DFT results

1. Ti2Ru3Sb2(11-20) surface in R3m, t_film = 6.5 Å: N12 (remark: doubtful: it includes the strain energy of another functional's geometry) surface energy per unit area 1.9 J m-2
2. ZrTa8Nb2 in C2/m, (001) surface, 7.1 Å film: DFT (r2SCAN) surface energy per unit area 2.7 J m-2
3. V2MoO6(001) surface in P42/mnm, t_film = 16.5 Å: MACE-MPA-0 (machine-learned potential) surface energy per unit area 1.2 J m-2
4. TiMo3Ga2C2(11-20) surface in P3m1, t_film = 6.1 Å: hybrid DFT (HSE06) (remark: doubtful: it includes the strain energy of another functional's geometry) surface energy per unit area 2.6 J m-2
5. LiTbSe2 in R-3m, (10-10) surface, 3.5 Å film: DFT (PBEsol) surface energy per unit area 0.7 J m-2
6. LaAuAs(11-20) surface in P63/mmc, t_film = 6.6 Å: N12 (remark: doubtful: it includes the strain energy of another functional's geometry) surface energy per unit area 0.8 J m-2
7. FePt5Zn4(101) surface in P4/mmm, t_film = 11.1 Å: hybrid DFT (HSE06) (remark: doubtful: it includes the strain energy of another functional's geometry) surface energy per unit area 1.9 J m-2
8. strontium hydride fluoride(101) surface in P4/nmm, t_film = 13.3 Å: LAK (remark: doubtful: it includes the strain energy of another functional's geometry) surface energy per unit area 0.4 J m-2
9. Nb2W4Mo3(10-10) surface in P-3m1, t_film = 7.8 Å: DFT (r2SCAN) surface energy per unit area 3.3 J m-2
10. Fe3B4(010) surface in Immm, t_film = 7.4 Å: hybrid DFT (HSE06) (remark: doubtful: it includes the strain energy of another functional's geometry) surface energy per unit area 2.7 J m-2
11. rock-salt neptunium monotelluride(110) surface, t_film = 4.3 Å: r2SCAN+SOC (remark: doubtful: it includes the strain energy of another functional's geometry) surface energy per unit area 0.5 J m-2
12. PtNi2(001) surface in Cmcm, t_film = 9.2 Å: DFT (PBEsol) surface energy per unit area 2.5 J m-2
13. NbNi2Si2(100) surface in I4/mmm, t_film = 7.2 Å: DFT-LDA (remark: doubtful: it includes the strain energy of another functional's geometry) surface energy per unit area 2.7 J m-2
14. Ta5Pt(100) surface in C2/m, t_film = 19.3 Å: HISS (remark: doubtful: it includes the strain energy of another functional's geometry) surface energy per unit area 3.9 J m-2
15. MgBeSn2As4(100) surface in I-4, t_film = 5.8 Å: DFT (PBEsol) surface energy per unit area 0.7 J m-2
16. SrP2(001) surface in P21/c, t_film = 11.9 Å: DFT-LDA (remark: doubtful: it includes the strain energy of another functional's geometry) surface energy per unit area 0.8 J m-2
17. Ti2Si in P63/mmc, (10-10) surface, 3.8 Å film: DFT-LDA (remark: doubtful: it includes the strain energy of another functional's geometry) surface energy per unit area 2.6 J m-2
18. Cs2GeSeTe in P21/m, (010) surface, 8.8 Å film: DFT (PBEsol) surface energy per unit area 0.2 J m-2
19. Mg3Au4Zn in P4/mmm, (110) surface, 6.9 Å film: hybrid DFT (HSE06) (remark: doubtful: it includes the strain energy of another functional's geometry) surface energy per unit area 0.8 J m-2
20. Sr2Pd(100) surface in I4/mcm, t_film = 7.4 Å: DFT (r2SCAN) surface energy per unit area 0.3 J m-2
21. Ru6Pt(11-20) surface in R-3m, t_film = 4.0 Å: DFT (PBEsol) surface energy per unit area 3.1 J m-2
22. Y3Ru2Ni(101) surface in P4/mmm, t_film = 9.6 Å: PET-OMat-S (machine-learned potential) surface energy per unit area 1.5 J m-2
23. Ti5WZn2(100) surface in I4/mmm, t_film = 6.8 Å: r2SCAN+SOC (remark: doubtful: it includes the strain energy of another functional's geometry) surface energy per unit area 2.1 J m-2
24. SrLaCoH6(110) surface in F-43m, t_film = 5.1 Å: PET-OMat-S (machine-learned potential) surface energy per unit area 0.6 J m-2